MACE-MPA-0 (machine-learned potential) run on monoclinic Co4Ni(001) slab (C2/m), d_slab = 10.5 Å finished: surface energy σ = 2.7 J/m^2